We ran RPBE on r2SCAN geometries on Os migration by the vacancy mechanism in TiN [Fm-3m] (on N's site, paired with a vacancy of N) (remark: not checked against measurements; activation energies built on it missed their lab check) and found that its Em (3D) is 2.21 eV and its energy of the highest solute–vacancy exchange transition state above the lowest-energy solute–vacancy pair is 0.48 eV.